Simulation summary

## PbTiO3 (C2/c), Ni on Ti's site, site 4e at 0 0.7 0.25
r²SCAN with HSE06 band edges results
remark: further charges may be stable
classical ΔEb for nonradiative electron capture at charge -1: 0.22 eV

## Bi4Ti3O12 (Pc), V on Ti's site, site 2a at 0.58 0.25 0.36, in the growth that favours it most
r²SCAN with HSE06 band edges results
energy of defect formation with the Fermi level at the gap centre: -0.05 eV

## Ba2 Bi2 O5 (P21/c), Sn_{Bi} center, in the growth regime where the defect forms most readily
r²SCAN with HSE06 band edges results
formation energy (charge +1, Fermi level at VBM): -0.44 eV

## B2 H8 Mn1 (I41/acd)
r²SCAN + SOC results
magnetocrystalline anisotropy energy per unit volume: -0.033 MJ/m³
magnetic anisotropy energy (MAE): -0.018 meV per magnetic atom

## wurtzite BeO (P63mc), diffusion of the S_{O}-V_{O} complex, q=0
r²SCAN results
remark: only the highest hops were relaxed with spin polarisation
migration energy barrier E_mig (for transport at least along [1 2 0]): 5.00 eV

## Au2 Ga1 Sn1 Sr1 (I-4m2)
r²SCAN results
absolute value of eQV_zz/h at the gold nucleus: 132 MHz
highest nuclear quadrupole resonance frequency of gold: 73.3 MHz

## Ba1 Hf1 N2 (P4/nmm), Hf_{Ba} center, in the growth regime where the defect forms most readily
r²SCAN with HSE06 band edges results
remark: further charges may be stable
formation energy (charge +2, Fermi level at VBM): -1.22 eV
formation energy (charge +1, Fermi level at VBM): 0.74 eV

## Ir1 Pd1 Ta2 (P4/mmm), iridium-193 Mössbauer spectra
r²SCAN results
electric quadrupole splitting at the iridium nucleus: -0.12 mm/s
Vzz at the Ir nucleus: -0.78 ×10²¹ V/m²
asymmetry parameter η of the Ir EFG tensor: 0.00